DFT results

We ran PBE0@PBE on ordered K0.5Na0.5O4I [#166] and found that its calculated Eg is 5.1 eV.